Calculated properties

We ran r2SCAN meta-GGA on an O atom (bonded to 1 In, 1 Ga and 1 Zn; 3.86 Å from the defect) at an O vacancy holding one H (charge -1; as H on metal; the missing O was bonded to 2 In, 1 Ga and 1 Zn; nearest metals Ga at 1.7 Å, Zn at 2.6 Å, In at 2.6 Å, In at 3.0 Å and Zn at 3.4 Å) in amorphous InGaZnO4 of low density (4.75 g/cm³) (remark: such values missed their lab check; a learned potential made the glass; it may ionize in a larger cell; metals trap two of the electrons, and in HSE06 such forms are almost never as stable as charge +1; includes a lasting rearrangement of the glass) and found that its electric quadrupole coupling constant C_Q of the O-17 nucleus is 5.18 MHz and its asymmetry parameter η of the electric field gradient tensor is 0.71.
We ran LAK on r2SCAN geometries on an O atom (bonded to 2 In, 1 Ga and 1 Zn; 2.99 Å from the defect) at an O vacancy (charge 0; the missing O was bonded to 1 In, 1 Ga and 2 Zn; nearest metals Zn at 1.8 Å, Ga at 2.1 Å, In at 2.5 Å, Zn at 2.6 Å and Zn at 2.9 Å) in amorphous indium gallium zinc oxide with an atomic ratio of In:Ga:Zn = 1:1:2 (remark: such values missed their lab check; a learned potential made the glass) and found that its electric quadrupole coupling constant C_Q of the O-17 nucleus is -2.60 MHz.
We ran r2SCAN meta-GGA on an O atom (bonded to 3 In and 1 Ga at 1.96 to 2.28 Å) in amorphous indium gallium zinc oxide with an atomic ratio of In:Ga:Zn = 4:1:1 (quenched sample no. 3, free of defects) (remark: such values missed their lab check; a learned potential made the glass) and found that its electric quadrupole coupling constant C_Q of the O-17 nucleus is -1.65 MHz and its asymmetry parameter η of the electric field gradient tensor is 0.48.
We ran HSE06 on r2SCAN geometries on an O atom (bonded to 3 Zn; 2.93 Å from the defect) at an O vacancy (charge 0; the missing O was bonded to 4 Zn; nearest metals Zn at 1.6 Å, Zn at 1.7 Å, Zn at 1.8 Å, Zn at 1.9 Å and Zn at 2.7 Å) in amorphous indium gallium zinc oxide with an atomic ratio of In:Ga:Zn = 1:3:6 (remark: such values missed their lab check; a learned potential made the glass; the sign means little, as η is near 1) and found that its electric quadrupole coupling constant C_Q of the O-17 nucleus is 4.35 MHz.
When an O atom (bonded to 2 In and 1 Ga; 3.13 Å from the defect) at an O vacancy holding one H (charge +1; as H on metal; the missing O was bonded to 3 In and 1 Ga; nearest metals Ga at 1.9 Å, In at 2.2 Å, In at 2.5 Å, In at 2.8 Å and In at 3.2 Å) in indium gallium oxide (amorphous, 1 In per 1 Ga) is calculated with r2SCAN meta-GGA (remark: such values missed their lab check; a learned potential made the glass), the electric quadrupole coupling constant C_Q of the O-17 nucleus is 5.81 MHz and the asymmetry parameter η of the electric field gradient tensor is 0.56.
When an O atom (bonded to 1 In and 2 Ga; 2.93 Å from the defect) at interstitial H (charge -1; as a hydroxyl; nearest metals Ga at 2.5 Å, In at 2.5 Å, Ga at 2.5 Å, Ga at 2.8 Å and In at 2.9 Å) in indium gallium oxide (amorphous, 1 In per 5 Ga) is calculated with HSE06 on r2SCAN geometries (remark: such values missed their lab check; a learned potential made the glass; metals trap two of the electrons, and in HSE06 such forms are almost never as stable as charge +1), the electric quadrupole coupling constant C_Q of the O-17 nucleus is 5.78 MHz.
When an O atom (bonded to 3 Ga; 3.79 Å from the defect) at interstitial H (charge +1; as a hydroxyl; nearest metals Zn at 2.5 Å, Zn at 2.5 Å, Zn at 2.7 Å, Zn at 2.9 Å and Zn at 3.2 Å) in gallium zinc oxide (amorphous, 1 Ga per 2 Zn) is calculated with LAK on r2SCAN geometries (remark: such values missed their lab check; a learned potential made the glass; includes a lasting rearrangement of the glass), the electric quadrupole coupling constant C_Q of the O-17 nucleus is 4.33 MHz.
We ran HSE06 on r2SCAN geometries on an O atom (bonded to 1 In and 2 Zn; 3.87 Å from the defect) at interstitial H (charge -1; as a hydroxyl; nearest metals Zn at 2.6 Å, In at 2.6 Å, In at 2.7 Å, Ga at 3.0 Å and Ga at 3.1 Å) in amorphous In-Ga-Zn oxide (In:Ga:Zn = 1:3:2) (remark: such values missed their lab check; a learned potential made the glass; metals trap two of the electrons, and in HSE06 such forms are almost never as stable as charge +1) and found that its electric quadrupole coupling constant C_Q of the O-17 nucleus is 4.25 MHz.
When an O atom (bonded to 4 In at 2.11 to 2.32 Å) in indium zinc oxide (amorphous, 1 In per 2 Zn) (quenched sample no. 1, free of defects) is calculated with LAK on r2SCAN geometries (remark: such values missed their lab check; a learned potential made the glass), the electric quadrupole coupling constant C_Q of the O-17 nucleus is -1.91 MHz.